cubic Ti₃SnO(111) slab (space group Pm-3m, no. 221) / r²SCAN / surface energy per unit area 1.22 J/m^2
monoclinic HgBiSb(100) slab (space group C2/m, no. 12) / r2SCAN+rVV10 / surface energy per unit area 0.39 J/m^2